First-principles data

[DFT (PBEsol)] AgAl5 (P2/m): DOS within ~0.2 eV of E_F = 0.362 states/eV per atom
[rev-vdW-DF2] W3MoTe8 (Pmm2), neutral antisite molybdenum on the tungsten sublattice (site 2 of 3), 24-atom cell, from the pure elements: formation enthalpy = -0.6 eV
[DFT (PBE)] SnPb2SiCGe3 (Amm2), (010) surface, 16.6 Å film: WF = 4.3 eV
[HSE06@PBE] BaPSe3 (P21/c): theoretical minimum direct band gap = 3.080 eV
[DFT (PBEsol)] V3MoO6 (R3): a-axis lattice constant = 4.756 Å, unit cell dimension c = 14.82 Å, ρ = 5.917 g cm⁻³, average distance from each atom to its closest neighbor = 1.949 Å, average distance between V and its 6 nearest neighbours = 1.990 Å
[PBE+D3(BJ)] Bi2Sb2S3Se3 (Cm), neutral antisite antimony on the sulfur sublattice (site 2 of 3), 30-atom cell: average nearest-neighbor outward relaxation at the defect site = 0.043 Å, largest displacement of a host atom = 0.097 Å
[rVV10] Hf3W3Mo2N8 (Pm) (remark: doubtful: it includes the strain energy of another functional's geometry): ΔE_mix vs. Pmn21 W3MoN4 and Pmn21 Hf3MoN4 = -125.1 meV/atom
[PBE+D3(BJ)] W2MoS6 (Cm), sheet, 1 layer: cleavage energy = 0.5 J/m²
[DFT (PBEsol)] Co3Ru (P63/mmc) (remark: doubtful): net magnetization = 0.8 μ_B/atom
[DFT (LDA)] PbCdSeTe (R3m), (11-20) surface, 8.5 Å film: E_vac − E_CBM = 4.1 eV
[HSE03] MgMnMo2N4 (P-3m1): theoretical energy band gap = 0.0 eV
[DFT (r2SCAN)] PbCdSe2 (P4/mmm): DOS within ~0.4 eV of E_F = 0.126 states/eV per atom
[revPBE] W2MoS5Se, free-standing 2D crystal (remark: doubtful): E_vac − E_CBM = 4.0 eV
[DFT (PBE)] hexagonal zinc selenide, (10-10) surface, 10.5 Å film: ionization potential (IP) = 5.7 eV; vs experiment: ZnSe (F-43m): ionisation energy = 6.82 eV (vacuum-cleaved surface)
[revPBE+D3(BJ)] Zn3InGaO6 (R3m), Cd substituting for In, 1 in 4 (remark: doubtful: it includes the strain energy of another functional's geometry): substitution energy = 2.9 eV
[WC] Ta2NbIr (Fm-3m): DOS within ~0.4 eV of E_F = 0.550 states/eV per atom
[DFT (LDA)] PbGeO2 (Pc): mean atomic volume = 17 Å3/atom
[DFT (LDA)] InBP2 (R3m), (11-20) surface, 3.6 Å film: ionization potential (IP) = 5.6 eV
[DFT (PBEsol)] Co2ZrSi2 (I4/mmm), Ru substituting for Co, 1 in 10: substitution energy = 0.3 eV
[DFT (PBE)] Hf3GeO8 (P-43m), neutral oxygen-site vacancy (4-fold site), 24-atom cell: average nearest-neighbor outward relaxation at the defect site = -0.328 Å, largest displacement of a host atom = 0.328 Å
[rSCAN] wurtzite silicon carbide, (10-10) surface, 10.7 Å film, hydrogen-capped (remark: doubtful: it includes the strain energy of another functional's geometry): surface energy referenced to the bulk and molecular H2 = -0.040 J/m²
[DFT (PBE)] InAlPSb (R3m), (11-20) surface, 6.3 Å film (remark: doubtful: the gap is so narrow that the bands may be crossed or inverted): theoretical minimum direct band gap = 0.113 eV
[HSE06@PBE] Ge3Si3N8 (Pm): theoretical energy band gap = 4.8 eV
[PBEsol+D3(BJ)] MgZn5O6 (Cm), substitutional aluminum on the zinc site (site 4 of 5), 1 in 15: theoretical maximum gap around the Fermi energy = 1.071 eV, theoretical HOMO-LUMO energy gap ΔE_HL = 0.000 eV